Computed values

Crystal, Symmetry, Functional, "Near-Fermi-level density of states (DOS, window half-width ≈ 0.4 eV) [states/eV per atom]"
platinum ditelluride, P3̄m1, LDA, 0.394